Calculated properties

Formula & Space group & Functional & Volume [Å³ per atom] \\
\hline
Cu4 In1 Sc1 & #216 & DFT-PBE & 15 \\